Calculated properties

formula & case & functional & remark & shortest Bi-Cu distance from the solute [Å] & shortest Bi-Al distance from the solute [Å] & shortest Bi-N distance from the solute [Å] & Bader charge of the Bi solute [e] & Voronoi volume of the Bi solute [Å³] \\
\hline
bismuth segregated at the Cu(111)∥Al-terminated wz-AlN(0001) coincidence interface & optimal segregation site, A = 0.72 nm² per solute, coincidence lattice of 13:9 surface meshes, azimuthal rotation 13.9°, AlN strained by -2.2% and -2.2% & r²SCAN & an idealized interface, with no sites tried inside the AlN & 2.66 & 2.72 & 3.48 & -0.21 & 15.4 \\